DFT results

- AcOBr (P4/nmm, no. 129): DFT-r2SCAN lattice constant a 4.308 Å, c 7.598 Å [measured: a = 4.29, c = 7.42 Å (PbFCl type)]